First-principles data

compound, case, functional, remark, result
α-cristobalite SiO2(101) surface with 4.9 single silanol groups per nm², "Cl atom (in C3H7Cl2HfO; bonded to Hf; accepting an H bond from O; one of 2 alike) of the adsorbed product of the step O-HfCl3* + iPrOH → O-HfCl2(OiPr)* + HCl (earlier: HfCl4 binds at O-H and loses Cl as HCl), adsorbate coverage of 0.61 per nm²", PBEsol ΔSCF on r2SCAN+rVV10 geometries, not checked against measurements; the product may have lower forms, core-level Cl 2p3/2 binding-energy shift (relative to Cl bonded to Hf in gaseous HfCl4) -1.37 eV
half-monolayer (2×1) phase of O in triply coordinated sites on Mo(110), "Cl atom (in Cl3Si; bonded to Si; one of 3 alike) of reacted SiCl4 (split into Cl3Si (on O) and Cl (on Mo)), adsorbate coverage of 0.89 per nm²", r2SCAN ΔSCF on r2SCAN+rVV10 geometries, not checked against measurements; other products may be lower, "core-level Cl 2p3/2 binding-energy shift (relative to Cl bonded to Si in gaseous SiCl4, after adding the adsorbate-free surface's work function) -1.33 eV; initial-state part of the Cl 2p3/2 shift (relative to Cl bonded to Si in gaseous SiCl4, after adding the adsorbate-free surface's work function) 0.35 eV; final-state (screening) part of the Cl 2p3/2 shift (relative to Cl bonded to Si in gaseous SiCl4, after adding the adsorbate-free surface's work function) -1.68 eV"
bare Al(111), "Cl atom (bonded to Mo, and to Al of the surface; one of 2 alike) of intact adsorbed MoO2Cl2, coverage 0.91 per nm²", r2SCAN ΔSCF on r2SCAN+rVV10 geometries, "not checked against measurements; partly dissociated, with a bond stretched by over 18%; at best metastable, as a reacted form is lower", "core-level Cl 2p3/2 binding-energy shift (relative to Cl bonded to Mo in gaseous MoO2Cl2, after adding the adsorbate-free surface's work function) -3.90 eV; initial-state part of the Cl 2p3/2 shift (relative to Cl bonded to Mo in gaseous MoO2Cl2, after adding the adsorbate-free surface's work function) -1.41 eV; final-state (screening) part of the Cl 2p3/2 shift (relative to Cl bonded to Mo in gaseous MoO2Cl2, after adding the adsorbate-free surface's work function) -2.49 eV"
pristine rhodium (111) substrate, "Cl atom (bonded to H, and to Rh of the surface) of intact adsorbed HCl, adsorbate coverage of 1.01 per nm²", r2SCAN ΔSCF on r2SCAN+rVV10 geometries, "not checked against measurements; at best metastable, as a reacted form is lower", "core-level Cl 2p3/2 binding-energy shift (relative to Cl bonded to H in gaseous HCl, after adding the adsorbate-free surface's work function) -1.87 eV; initial-state part of the Cl 2p3/2 shift (relative to Cl bonded to H in gaseous HCl, after adding the adsorbate-free surface's work function) 1.79 eV; final-state (screening) part of the Cl 2p3/2 shift (relative to Cl bonded to H in gaseous HCl, after adding the adsorbate-free surface's work function) -3.66 eV"
pristine RuAl(110), "Cl atom (in Cl4W; bonded to W; one of 2 alike) of reacted WCl6 (split into Cl4W (on Al and Ru) and 2 × Cl (on Al and Ru)), adsorbate coverage of 1.00 per nm²", PBEsol ΔSCF on r2SCAN+rVV10 geometries, not checked against measurements; other products may be lower, "core-level Cl 2p3/2 binding-energy shift (relative to Cl bonded to W in gaseous WCl6, after adding the adsorbate-free surface's work function) -2.17 eV"
pristine ruthenium (0001) substrate, "Cl atom (bonded to 3 Ru of the surface) of reacted SiMe3Cl (split into C3H9Si (on Ru) and Cl (on Ru)), adsorbate coverage of 0.99 per nm²", r2SCAN ΔSCF on r2SCAN+rVV10 geometries, not checked against measurements; other products may be lower, "core-level Cl 2p3/2 binding-energy shift (relative to Cl bonded to Si in gaseous SiMe3Cl, after adding the adsorbate-free surface's work function) -1.35 eV; initial-state part of the Cl 2p3/2 shift (relative to Cl bonded to Si in gaseous SiMe3Cl, after adding the adsorbate-free surface's work function) 2.03 eV; final-state (screening) part of the Cl 2p3/2 shift (relative to Cl bonded to Si in gaseous SiMe3Cl, after adding the adsorbate-free surface's work function) -3.38 eV"
pristine copper (111) substrate, "Cl atom (bonded to Si) of intact adsorbed SiH3Cl, adsorbate coverage of 1.14 per nm²", RPBE ΔSCF on r2SCAN+rVV10 geometries, "not checked against measurements; at best metastable, as a reacted form is lower", "core-level Cl 2p3/2 binding-energy shift (relative to Cl bonded to Si in gaseous SiH3Cl, after adding the adsorbate-free surface's work function) -2.47 eV"
pristine iridium (111) substrate, "Cl atom (bonded to 3 Ir of the surface) of the adsorbed product of the step AlCl3 → AlCl2* + Cl*, adsorbate coverage of 0.98 per nm²", r2SCAN ΔSCF on r2SCAN+rVV10 geometries, not checked against measurements; the product may have lower forms, "core-level Cl 2p3/2 binding-energy shift (relative to Cl bonded to Al in gaseous AlCl3, after adding the adsorbate-free surface's work function) -2.13 eV; initial-state part of the Cl 2p3/2 shift (relative to Cl bonded to Al in gaseous AlCl3, after adding the adsorbate-free surface's work function) 1.72 eV; final-state (screening) part of the Cl 2p3/2 shift (relative to Cl bonded to Al in gaseous AlCl3, after adding the adsorbate-free surface's work function) -3.85 eV"
bare anatase TiO2(101), "Cl atom (in Cl2Hf; bonded to Hf, and to Ti of the surface) of the adsorbed product of the step HfCl3* → HfCl2* + Cl* (earlier: HfCl4 dissociates at its bond to Cl), coverage 0.86 per nm²", PBEsol ΔSCF on r2SCAN+rVV10 geometries, not checked against measurements; the product may have lower forms, core-level Cl 2p3/2 binding-energy shift (relative to Cl bonded to Hf in gaseous HfCl4) -1.87 eV
"hydroxylated monoclinic HfO2(-111), with 2.3 terminal OH and 2.3 bridging OH per nm²", "Cl atom (bonded to Mo, and to Hf of the surface; Cl-Mo 2.77 Å, Cl-surface Hf 2.56 Å) of intact adsorbed MoOCl4, coverage 0.76 per nm²", r2SCAN ΔSCF on r2SCAN+rVV10 geometries, "not checked against measurements; partly dissociated, with a bond stretched by over 18%; a bond of the surface opens", core-level Cl 2p3/2 binding-energy shift (relative to Cl bonded to Mo in gaseous MoOCl4) -2.40 eV; initial-state part of the Cl 2p3/2 shift (relative to Cl bonded to Mo in gaseous MoOCl4) -1.60 eV; final-state (screening) part of the Cl 2p3/2 shift (relative to Cl bonded to Mo in gaseous MoOCl4) -0.80 eV
"bare CoSi2(111), ending in a Si-Co-Si trilayer", "Cl atom (bonded to S; one of 2 alike) of intact adsorbed SOCl2, coverage 0.91 per nm²", RPBE ΔSCF on r2SCAN+rVV10 geometries, "not checked against measurements; at best metastable, as a reacted form is lower", "core-level Cl 2p3/2 binding-energy shift (relative to Cl bonded to S in gaseous SOCl2, after adding the adsorbate-free surface's work function) -3.42 eV"
bare α-Al2O3(0001), "Cl atom (bonded to Hf, and to Al of the surface; Cl-Hf 2.56 Å, Cl-surface Al 2.29 Å) of intact adsorbed HfCl4, coverage 0.73 per nm²", r2SCAN ΔSCF on r2SCAN+rVV10 geometries, "not checked against measurements; at best metastable, as a reacted form is lower", core-level Cl 2p3/2 binding-energy shift (relative to Cl bonded to Hf in gaseous HfCl4) -0.98 eV; initial-state part of the Cl 2p3/2 shift (relative to Cl bonded to Hf in gaseous HfCl4) -0.14 eV; final-state (screening) part of the Cl 2p3/2 shift (relative to Cl bonded to Hf in gaseous HfCl4) -0.84 eV
clean bixbyite In2O3(111) surface, "Cl atom (bonded to 3 In of the surface) of the adsorbed product of the step MoO2Cl2 → MoO2Cl* + Cl*, adsorbate coverage of 0.56 per nm²", HSE06 ΔSCF on r2SCAN+rVV10 geometries, not checked against measurements; the product may have lower forms, core-level Cl 2p3/2 binding-energy shift (relative to Cl bonded to Mo in gaseous MoO2Cl2) -2.04 eV
"Si(100)-(2×1) with every dimer capped by one OH and one H, the OH groups aligned on one side of the row", "Cl atom (in BCl2; bonded to B; one of 2 alike) of reacted BCl3 (split into BCl2HO (with OH from the slab, with no bond to the surface) and Cl (on Si)), adsorbate coverage of 0.85 per nm²", PBEsol ΔSCF on r2SCAN+rVV10 geometries, not checked against measurements; other products may be lower, core-level Cl 2p3/2 binding-energy shift (relative to Cl bonded to B in gaseous BCl3) -2.35 eV
"AlN(10-10) with coadsorbed OH and H, one on each first-layer Al and N atom, respectively", "Cl atom (in Cl3Si; bonded to Si; one of 3 alike) of reacted SiCl4 (split into Cl3Si (on O) and Cl (with no bond to the surface)), adsorbate coverage of 1.08 per nm²", HSE06 ΔSCF on r2SCAN+rVV10 geometries, "not checked against measurements; the surface is metastable, as it has a lower form; other products may be lower", core-level Cl 2p3/2 binding-energy shift (relative to Cl bonded to Si in gaseous SiCl4) -2.20 eV
pristine cobalt (0001) substrate, "Cl atom (bonded to Mo) of intact adsorbed MoO2Cl2, adsorbate coverage of 1.19 per nm²", r2SCAN ΔSCF on r2SCAN+rVV10 geometries, "not checked against measurements; partly dissociated, with a bond stretched by over 18%; at best metastable, as a reacted form is lower", "core-level Cl 2p3/2 binding-energy shift (relative to Cl bonded to Mo in gaseous MoO2Cl2, after adding the adsorbate-free surface's work function) -3.63 eV; initial-state part of the Cl 2p3/2 shift (relative to Cl bonded to Mo in gaseous MoO2Cl2, after adding the adsorbate-free surface's work function) -1.13 eV; final-state (screening) part of the Cl 2p3/2 shift (relative to Cl bonded to Mo in gaseous MoO2Cl2, after adding the adsorbate-free surface's work function) -2.50 eV"